Calculated properties

MgO (space group Fm-3m)
functional: PBEsol
B0: 161 GPa
observed: bulk modulus 162 GPa (periclase, 298 K)

GdYH2O4 (space group Pm)
functional: MACE-MPA-0 (machine-learned potential)
B0: 112 GPa

Mo5W3 (space group C2/m, #12)
functional: PET-OMAD-S (machine-learned potential)
B0: 273 GPa

Fe2MnNi5 (space group C222, #21)
functional: MACE-MPA-0 (machine-learned potential)
B0: 170 GPa

In2PAs (space group P3m1)
functional: r²SCAN
B0: 64 GPa

MoSe2Te2W (space group P-6m2, #187)
functional: LDA
B0: 57 GPa

HfN4Nb2W (space group P2/m, #10)
functional: PET-OMat-S (machine-learned potential)
B0: 288 GPa

ZrN (space group P63/mmc)
functional: r²SCAN
B0: 239 GPa
observed: ZrN (Fm-3m): bulk modulus 248 GPa

4H-Ag (space group P63/mmc)
functional: PET-OMat-S (machine-learned potential)
B0: 88 GPa
observed: Ag (Fm-3m): bulk modulus 100 GPa (approximate value)

PdPtSi (space group Amm2, #38)
functional: PET-MAD-S 1.6 (machine-learned potential)
B0: 186 GPa

rock-salt HfN (space group Fm-3m)
functional: PBE
B0: 268 GPa
observed: bulk modulus 306 GPa (rock salt, from single-crystal elastic constants)

HgY (space group Pm-3m, #221)
functional: MACE-MPA-0 (machine-learned potential)
B0: 63 GPa